DFT results

Crystal, Symmetry, Case, Method, Remark, Defect formation enthalpy ΔH_f [eV]
LuYAl₂O₆, "Imm2, No. 44", "Lu_{Al}[0], 40 atoms per supercell, pure elements as reference", PBE, doubtful, 1.2
SiO2, P1, "neutral Li interstitial, 24-atom cell, Si-rich", PBE, doubtful: it includes the strain energy of another functional's geometry, 1.2
Sc2InGaO6, R3, "neutral In-on-Sc antisite (site 1 of 2), 40-atom cell, from the pure elements", MACE-MPA-0 (machine-learned potential), -, 4.9
TiNbCN, "P4/mmm, No. 123", "Ti_{Nb}[0], 32 atoms per supercell, pure elements as reference", AM05, doubtful: it includes the strain energy of another functional's geometry, -1.0
InGaAlN₃, "P3m1, No. 156", "Nᵢ[0], 36 atoms per supercell, pure elements as reference", PBE+D3(BJ), doubtful: it includes the strain energy of another functional's geometry, 2.7
RuB2, Pmmn, "neutral B interstitial, 24-atom cell, B-rich", MACE-MPA-0 (machine-learned potential), -, 2.1
zinc indium selenide, "I4̄, No. 82", "In_{Zn}[0], 35 atoms per supercell, pure elements as reference", PBE, doubtful: it includes the strain energy of another functional's geometry, 1.4
ordered Al₀.₅Ga₀.₅N, "P3m1, No. 156", "Ga_{Al}[0] (site 1 of 2), 32 atoms per supercell, pure elements as reference", RPBE, doubtful: it includes the strain energy of another functional's geometry, 2.0
Zr2Ta5C7, P-1, "neutral Zr-on-Ta antisite (site 3 of 3), 28-atom cell, from the pure elements", revPBE, doubtful: it includes the strain energy of another functional's geometry, -0.4
In2CS, R3m, "neutral S-on-C antisite, 28-atom cell, from the pure elements", PBEsol, -, -2.6
HfNb₃N₄, "Imm2, No. 44", "Nb_{Hf}[0], 32 atoms per supercell, pure elements as reference", PBEsol, -, 1.1
gallium monophosphide, "R3̄m, No. 166", "Vac_{P}[0], 28-site supercell, μ_P at the P-rich limit", rSCAN, doubtful: it includes the strain energy of another functional's geometry, 3.0